Computed values

NV⁻ in 3C-SiC, 1.1% ¹³C and 4.7% ²⁹Si was studied in VASP (PBE) and PyCCE, where its isotropic ¹³C HFCC at C1 equals 41.5 MHz, its nuclear memory count per defect centre equals 0.548 and its T2* (Ramsey) equals 2.29 µs.
Within our DFT code (PBE, 216 sites) and PyCCE, NV (charge state −1) in diamond with a C-13 isotope fraction of 2.45% under an applied strain of (+0.6, +0.6, 0)% is found to have an isotropic ¹³C HFCC at C1 of 116 MHz, a nuclear memory count per defect centre of 0.865 and a T2* (Ramsey) of 0.574 µs.
the NV⁻ center with Sn at a back site in 3C-SiC with 0.8% ¹³C and 2.4% ²⁹Si under (0, 0, +1)% strain was studied in our DFT code (PBE, 216 sites) and PyCCE, where its isotropic ¹³C HFCC at C1 equals 74.3 MHz, its nuclear memory count per defect centre equals 0.331, its T2* (Ramsey) equals 1.23 µs and its spin coherence time T2 equals 2.17 ms.